Relaxed structures from a DFT study of hexafluorobutadiene adsorbed on GaN(0001), with OH on three in four of the top Ga atoms and H2O on the rest

They can include metastable forms and reference structures, such as a clean host or a free molecule. Learned potentials proposed many of the starting structures, and made any amorphous part.

A slab (Ga48H24N48O12), relaxed in r2SCAN+rVV10 with the first 57 atoms held:
132
Lattice="11.0056 0 0 -5.5028 9.5311 0 0 0 29" pbc="T T F"
H 1.828 0.011 5
H -0.904 1.588 5.001
H 1.827 3.166 5.001
H 7.331 3.188 5
H 4.599 4.765 5.001
H 7.33 6.343 5
H 1.828 6.365 5.001
H -0.904 7.942 5.001
H 1.827 9.52 5.001
N 7.339 0.003 6.021
N 4.586 1.588 5.954
N 10.085 1.588 6.021
N 1.836 3.18 6.021
N 7.339 3.174 6.02
N -0.917 4.766 5.954
N 4.582 4.765 6.021
N -3.667 6.357 6.02
N 1.836 6.351 6.021
N -0.921 7.942 6.021
N 4.586 7.942 5.954
N -3.667 9.528 6.02
Ga 3.708 0.068 6.604
Ga 0.917 1.588 6.64
Ga 6.341 1.589 6.604
Ga 3.708 3.109 6.604
Ga -1.795 3.245 6.604
Ga 0.839 4.766 6.604
Ga 6.42 4.765 6.64
Ga -1.795 6.286 6.604
Ga 3.708 6.422 6.604
Ga 0.917 7.942 6.64
Ga 6.342 7.943 6.604
Ga 3.708 9.463 6.603
N 3.668 0 8.56
N 9.171 0 8.56
N 0.917 1.589 8.56
N 6.42 1.589 8.56
N -1.834 3.177 8.56
N 3.668 3.177 8.56
N 0.917 4.766 8.56
N 6.42 4.766 8.56
N -1.834 6.354 8.56
N 3.668 6.354 8.56
N -4.586 7.943 8.56
N 0.917 7.943 8.56
Ga 1.834 0 9.198
Ga 7.337 0 9.198
Ga -0.917 1.589 9.198
Ga 4.586 1.589 9.198
Ga 1.834 3.177 9.198
Ga 7.337 3.177 9.198
Ga -0.917 4.766 9.198
Ga 4.586 4.766 9.198
Ga -3.668 6.354 9.198
Ga 1.834 6.354 9.198
Ga -0.917 7.943 9.198
Ga 4.586 7.943 9.198
N -0.91 1.598 11.133
N 1.837 3.177 11.144
N 7.334 3.166 11.141
N -0.915 4.778 11.137
N 4.587 4.763 11.15
N 7.334 6.339 11.134
N 1.829 6.353 11.142
N -0.912 7.948 11.144
N 4.585 7.95 11.135
N -3.663 9.526 11.131
N 1.822 9.524 11.146
N 4.585 1.594 11.155
Ga 3.67 0.002 11.802
Ga 9.164 0.013 11.757
Ga 0.93 1.582 11.774
Ga 6.416 1.581 11.817
Ga -1.833 3.195 11.768
Ga 3.664 3.175 11.81
Ga 0.914 4.763 11.801
Ga 6.426 4.751 11.794
Ga -1.838 6.364 11.79
Ga 3.664 6.361 11.767
Ga -4.579 7.935 11.766
Ga 0.915 7.934 11.817
N 3.658 0.004 13.74
N 9.175 0.028 13.7
N 0.933 1.571 13.706
N -1.823 3.2 13.703
N 6.43 4.728 13.743
N 0.909 4.759 13.745
N -1.855 6.371 13.724
N 3.677 6.378 13.711
N 6.424 7.924 13.698
N 6.421 1.567 13.776
N 3.659 3.192 13.78
N 0.92 7.918 13.769
Ga -0.899 1.611 14.249
Ga 4.595 4.78 14.304
Ga 4.599 7.968 14.261
Ga 4.572 1.581 14.429
Ga 7.367 3.146 14.389
Ga 1.814 3.171 14.4
Ga -0.929 4.795 14.38
Ga 1.847 6.329 14.4
Ga 7.331 6.346 14.373
Ga -0.935 7.948 14.4
Ga -3.671 9.515 14.378
Ga 1.846 9.506 14.4
O 4.481 1.655 16.242
O -0.799 1.819 16.177
O 1.498 3.034 16.221
O 7.775 3.089 16.202
O -0.962 5.044 16.199
O 4.637 5.09 16.211
O 2.206 6.089 16.198
O 6.974 6.334 16.192
O -1 8.115 16.221
O 4.645 8.226 16.179
O 2.253 9.34 16.194
O -4.019 9.432 16.192
H 0.07 2.339 16.376
H 9.379 2.295 16.449
H 3.768 5.56 16.426
H 5.455 5.647 16.409
H 3.801 8.727 16.409
H 5.497 8.746 16.379
H 4.495 0.76 16.608
H 2.176 2.468 16.623
H -1.584 4.443 16.625
H 1.578 5.471 16.598
H -0.947 7.235 16.623
H -3.39 8.825 16.607
H 7.072 2.674 16.719
H 7.628 5.801 16.659
H 1.573 8.849 16.672
